Computed values

When Ba3AlGe3 in Imm2, No. 44 is calculated with r2SCAN, the lightness (L*) is 69, the a* coordinate in CIELAB color space is -1, the CIE b* is -4 and the C* is 4.
When HfTiCu4Al2 in P4/mmm, No. 123 is calculated with r2SCAN, the bulk modulus K is 148 GPa.
We ran r2SCAN on BaMgZn in P21/c, No. 14 and found that its bandwidth of hyperbolic dispersion is 0.00 eV and its average interband contribution to Im(ε) in the 800–2500 nm range is 43.
We ran r2SCAN on Sc2Co3Ni in P63/mmc, No. 194 and found that its average QTAIM atomic volume of Sc is 10.7 Å³, its average QTAIM atomic volume of Co is 15.0 Å³ and its average QTAIM atomic volume of Ni is 15.6 Å³.